{"compound": "GeSi5N8", "space_group": "R-3m", "system": "neutral Si vacancy (4-fold site), 28-atom cell, from the pure elements", "method": "MACE-MPA-0+D3(BJ) (machine-learned potential)", "ΔEf [eV]": 8.67}
{"compound": "(110) β-AlLi surface", "space_group": "Fd-3m", "system": "4.5 Å slab", "method": "r²SCAN", "remark": "doubtful: it includes the strain energy of another functional's geometry", "surface energy σ [J m⁻²]": 0.75}
{"compound": "Ge2SiN4", "space_group": "I-42d", "system": "Ga substituting for Ge, 1 in 8", "method": "PBEsol", "energy of substitution [eV]": 0.68}
{"compound": "(11-20) ordered Cd0.2Zn0.8Te surface", "space_group": "R3m", "system": "8.7 Å slab", "method": "PBEsol", "calculated minimum direct band gap [eV]": 1.713}
{"compound": "Au-Cu compound AuCu5", "system": "(001)-oriented film, t_film ≈ 13 Å, surface ∥ parent {111}_cubic, outermost Cu → Ni", "method": "r²SCAN", "remark": "doubtful", "workfunction [eV]": 4.65}
{"compound": "(11-20) Hg3SSeTe surface", "space_group": "P3m1", "system": "6.7 Å slab", "method": "PBE", "surface energy σ [J m⁻²]": 0.12}
{"compound": "WMoC", "space_group": "I-4m2", "system": "P substituting for C (next to 2 Mo and 4 W), 1 in 10", "method": "PBEsol", "a-axis lattice constant [Å]": 4.322, "unit-cell parameter c [Å]": 8.026, "mean distance between the dopant and its 6 nearest neighbours [Å]": 2.307, "relative change in volume per atom [%]": 2.752}
{"compound": "theta-TaN", "space_group": "P-6m2", "system": "neutral N vacancy, 36-atom cell, N-rich", "method": "PET-OMat-S (machine-learned potential)", "ΔEf [eV]": 3.88}
{"compound": "(100) alpha-cristobalite GeO2 surface", "system": "9.9 Å slab", "method": "HSE06", "calculated electronic band gap [eV]": 4.97, "experiment": "bulk GeO2 (amorphous): optical gap 5.63 eV"}
{"compound": "(001) ordered CoGe0.5Si0.5 surface", "space_group": "P21", "system": "9.0 Å slab", "method": "PBEsol", "surface energy σ [J m⁻²]": 2.22}
{"compound": "Al4Ga2PAs5", "space_group": "P3m1", "system": "point defect V_Al^× (site 4 of 4), vs. pure elements, 36 atoms/cell", "method": "r²SCAN", "remark": "doubtful: it includes the strain energy of another functional's geometry", "ΔEf [eV]": 4.56}
{"compound": "TaMoSe4 (tantalum molybdenum selenide)", "space_group": "P-6m2", "system": "point defect Te_Se (next to 3 Ta), sublattice concentration 1/16", "method": "r²SCAN", "remark": "doubtful", "electronic DOS in a window of about ±0.4 eV centered on the Fermi energy [states/eV per atom]": 0.300}